Calculated properties

formula; space group; system; method; remark; result
an O vacancy near the interface of amorphous SiO2 on monolayer MoS2; -; 8.0 Å into the amorphous SiO2 from interface 1, total charge 0, reaction: Si-Si + a free H atom → Si• + H-Si, or a bridge of H; r2SCAN+rVV10 + harmonic transition-state theory; "one path at one site in one model; may include a change elsewhere in the stack; only H's modes are counted; no tunnelling; not checked against measurements"; "hydrogen/deuterium rate ratio of the back reaction at 125 °C 4.0; hydrogen/deuterium rate ratio of the back reaction at 400 °C 2.2"
gaseous ReBr5; -; name: rhenium pentabromide; CCSD(T)//ωB97X-D3(BJ); not checked against measurements; "ionisation energy (vertical) 8.82 eV; adiabatic ionization energy 8.89 eV; vertical EA 3.35 eV; EA_ad 3.95 eV; vertical detachment energy (VDE) of the anion 4.31 eV"
one Cu atom filling a single Al vacancy in the top atomic layer of the Al-terminated (100) facet of NiAl; -; -; RPBE on rescaled rev-vdW-DF2 geometries; "the same calculation in rev-vdW-DF2 missed its lab check on pure metals; the clean slab may be magnetic"; Cu_Al defect formation energy with chemical potentials from solid Cu and solid Al 0.13 eV
gaseous GeH3(hmds); -; name: (bis(trimethylsilyl)amino)germane; G0W0@ωB97X-D3(BJ)//ωB97X-D3(BJ); -; "binding energy of occupied level 1 counted down from the HOMO, degenerate levels counted once 9.0 eV; binding energy of occupied level 2 counted down from the HOMO, degenerate levels counted once 10.6 eV; binding energy of occupied level 3 counted down from the HOMO, degenerate levels counted once 10.8 eV; binding energy of occupied level 4 counted down from the HOMO, degenerate levels counted once 11.4 eV; binding energy of occupied level 5 counted down from the HOMO, degenerate levels counted once 11.6 eV; binding energy of occupied level 6 counted down from the HOMO, degenerate levels counted once 12.3 eV"
amorphous SiO2 surface with 4.1 OH groups per nm²; -; "band of the O-H stretch of hydrogen-bonded OH bonded to Si (the higher in wavenumber of 2 such; one mode per cell) at the reacting site after the step (O)2Hf(NEtMe)2* + H2O → (O)2Hf(NEtMe)(OH)* + HNEtMe (earlier: Hf(NEtMe)4 binds at O-H and loses NEtMe as HNEtMe, then the grafted group loses NEtMe as HNEtMe to another O-H), cell area 1.5 nm²"; rev-vdW-DF2; "not checked against measurements; one small patch, and a learned potential made the glass; the product may have lower forms"; infrared band strength per cell for out-of-plane polarisation 11 km/mol
a-InGaZnO (In:Ga:Zn = 5:1:3); -; "Zn atom (bonded to 3 O and 1 H; to 4 O without the defect; 1.97 Å from the defect) at an O vacancy holding two H (charge +2; as one H on metal and a hydroxyl; the missing O was bonded to 2 In and 2 Zn; nearest metals In at 1.9 Å, Zn at 2.1 Å, Zn at 2.2 Å, In at 2.6 Å and Zn at 3.7 Å)"; r2SCAN; "not checked against measurements; a learned potential made the glass; without the cell's charged background, about 0.2 eV higher per unit of positive charge; with the core hole its sign may differ"; "initial-state Zn 1s core-level shift (CLS) from the mean Zn binding energy in the defect-free film 1.11 eV; change in the atom's initial-state Zn 1s binding energy on introducing the defect 0.77 eV"
In3AlAs4; P-43m; Gd on In's site, an ordered alloy, with the pure elements as reservoirs; r2SCAN+rVV10 with HSE06 band edges; "the guest's 4f shell is frozen; not checked against measurements"; "formation energy with the Fermi level at midgap -1.09 eV; most stable charge state with the Fermi level at midgap 0.00 e"
AlH2[CH3C(NCH3)2] adsorbate on the (111) facet of Cu; -; Me-amd: N,N'-dimethylacetamidinate; rev-vdW-DF2; "this method missed its lab check on binding energies; some starts fell apart, so it may be short-lived"; "harmonic Gibbs free energy of adsorption at 10 Pa and 200 °C 0.34 eV; harmonic Gibbs free energy of adsorption at 10 Pa and 300 °C 0.65 eV; harmonic Gibbs free energy of adsorption at 10 Pa and 400 °C 0.96 eV"
cubic lithium fluoride (LiF); Fm-3m; (2 1 0) surface plane, 16.1 Å thick slab, relaxed (1×1) surface cell, cleaved between planes 0.89 Å apart, both surfaces terminated by Li and F, F atom 0.95 Å below the topmost atom; r2SCAN; -; "outward relaxation relative to the bulk-terminated position -0.05 Å; displacement parallel to the surface from the ideal bulk site 0.01 Å; QTAIM atomic charge -0.91 e; closest F-Li contact 1.834 Å"
free-standing (111) slab of monoclinic (P21/c) Hf0.5Zr0.5O2 with 6 cation layers; -; layer-ordered Hf/Zr, no adsorbates, 1 Sr on Hf sites with 1 O vacancy per 49 Å² cell, dopants in the middle layers; r2SCAN+rVV10; not checked against measurements; "average bond-vector distortion on doping, cation layer 1 from the surface, two-face average 0.05 Å; average bond-vector distortion on doping, cation layer 2 from the surface, two-face average 0.10 Å; average bond-vector distortion on doping, cation layer 3 from the surface, two-face average 0.34 Å"
a-InGaZnO (In:Ga:Zn = 2:3:1); -; "O atom (neighbours Ga at 1.89 Å (which has 4 O), Ga at 1.93 Å (5 O), In at 2.23 Å (6 O), In at 2.51 Å (5 O); 3.37 Å from the defect) at an O vacancy holding one H (charge +1; as H on metal; the missing O was bonded to 1 In, 1 Ga and 2 Zn; nearest metals Zn at 1.9 Å, Zn at 2.0 Å, Ga at 2.1 Å, In at 2.4 Å and In at 3.3 Å)"; r2SCAN; "not checked against measurements; a learned potential made the glass; without the cell's charged background, about 0.2 eV higher per unit of positive charge; with the core hole its sign may differ"; "initial-state O 1s core-level shift (CLS) from the mean O binding energy in the defect-free film 0.54 eV; change in the atom's initial-state O 1s binding energy on introducing the defect -0.28 eV"
H_fcc/Ru(0001) at θ_H = 1; -; "Ga atom (in a molecule with no bond to the surface; bonded to 3 C) of intact adsorbed GaEt3, adsorbed at a surface density of 0.99 × 10¹⁴ per cm²"; PBEsol ΔSCF on r2SCAN+rVV10 geometries; "not checked against measurements; a charge-transfer final state, so the main line may lie higher"; ΔBE Ga 2p3/2 + φ (ref. Ga bonded to 3 C in gaseous GaEt3, φ of the adsorbate-free surface) -1.58 eV